At the PBEsol+D3(BJ) level, monoclinic Au2 In2 S1 Se3 (Pm, no. 6) (remark: doubtful: it relaxed to a cell whose proportions differ from the given one's by over 8%) shows a lowest optical phonon at the zone centre (negative if imaginary) of 34.02 cm⁻¹.
At the vdW-DF-cx level, hexagonal Ge1 Sc2 Te1 (P6₃/mmc, no. 194) (ε_[11-20] = +3.6%, uniaxial) shows a density of states within about 0.2 eV of the Fermi level of 0.214 states/eV per atom.